Calculations on a free-standing (100) film of 6 cation layers cut from polar orthorhombic (Pca21) Hf0.5Zr0.5O2 (polar axis c, Hf and Zr in alternate planes, with 2 NH3 taken up on each face per 26 Å² cell) with r2SCAN+rVV10 (remark: not checked against measurements) yield a mid-slab polar offset of cations from anions in the direction of the positive surface of 0.005 angstrom. With ωB97M-V/SMD//B3LYP-D4, we obtain for the aqueous cleavage of the Hf-N bond of Hf(OH)3-NHHf(OH)3 (a cluster model of the oxidised surface of a nitride of Hf) by HF (3 further explicit waters, etchant at 1 mol/L, a path on which the metal first binds the new group) (remark: this method missed its lab check; the metal has fewer neighbors than in many solids, so may react far more easily than its film; the metal may hold too few waters; ωB97M-V's barriers on metals are below measured ones; forms with a further bridge, which can be much lower, were left out) a Gibbs energy of activation at 25 °C taken as the largest increase from the reactants or any preceding minimum of 65.4 kJ/mol and a decadic logarithm of the Eyring–Polanyi rate per bond in s⁻¹ at 25 °C with etchant at 1 mol dm⁻³ of 1.3.